DFT results

reaction NiCl₂* → NiCl* + Cl* on Ni-terminated δ-Ni₂Si(100) (axes b < a < c) precovered with 7.6 CH₃ per nm², slab area 1.05 × 10⁻¹⁴ cm² per cell / harmonic transition-state theory on optB88-vdW//rev-vdW-DF2 (remark: the same calculation in rev-vdW-DF2 missed its lab check on clean surfaces' barriers; the saddle has no imaginary mode on a rigid slab; the layer rearranges into a higher form than its reference, and a lower one may exist; the search may have missed a lower arrangement of the layer) / log10 of the forward rate constant in s⁻¹ (200 °C) 8.7 / log10 of the forward rate constant in s⁻¹ (300 °C) 9.4 / log10 of the forward rate constant in s⁻¹ (400 °C) 9.8 / log10 of the reaction probability per collision from the gas (300 °C, if the layer doesn't block it) 0.0
the reaction [CH3][N]1[Si]2[N]([CH3])[C]12[CH3]* → cyclo[C(CH3)(NCH3)N(CH3)Si]* on Co(0001) / harmonic transition-state theory on RPBE//rev-vdW-DF2 (remark: further bonds break past the saddle) / log10 of the forward rate constant in s⁻¹ (200 °C) -6.9 / log10 of the forward rate constant in s⁻¹ (300 °C) -3.9 / log10 of the forward rate constant in s⁻¹ (400 °C) -1.8